Calculated properties

| Compound | Space group | Functional | Effective mass of electrons [m_e] |
|---|---|---|---|
| monoclinic GeSi5N8 | Pm | GFN1-xTB (tight binding) | 0.89 |